FePd₅ (Cm) by PBEsol => volume 14 Å³/atom
In2SbAs (P-4m2) by LAK => volume 34 Å³/atom
WMo (Cmme) by PET-OMat-S (machine-learned potential) => volume 16 Å³/atom
Ni6Al7In2 (R3) by PET-OMat-S (machine-learned potential) => volume 15 Å³/atom